Simulation summary

Compound	Space group	System	Functional	Remark	Energy of substitution [eV]
MgPt3O6	Cmmm, #65	Ca_Mg, substitution level 1/6	DFT-HSE06	doubtful: it includes the strain energy of another functional's geometry	-0.92
Mo2Ga2C	P63/mmc	Ge substituting for Ga, 1 in 16	DFT-PBEsol	-	-0.04
Ni3Si	Pm-3m	Cd substituting for Si, 1 in 8	DFT-r2SCAN	-	2.77
Zr2FePtSb2	I-42d, #122	Mn_Fe, substitution level 1/4	DFT-r2SCAN	doubtful	0.49
Pd2CuSn	P4/mmm, #123	As_Sn, substitution level 1/8	PET-OMAD-S (machine-learned potential)	-	0.93
Sc4Ni2ZnGa	R-3m, #166	Pt_Ni, substitution level 1/8	PET-OMat-S (machine-learned potential)	-	-1.62
zinc-blende MgSe	-	Sb_Mg, substitution level 1/27	optB88-vdW	doubtful: it includes the strain energy of another functional's geometry	4.46
ramsdellite-type TiO2	-	Te_Ti, substitution level 1/16	DFT-PBEsol	-	6.91